Calculated properties

| Compound | Symmetry | Theory | Minimum direct CB1–CB2 splitting near the CBM (HSE06, up to 5 eV) [eV] |
|---|---|---|---|
| SiO$_5$S | C2/c | HSE06 | 1.41 |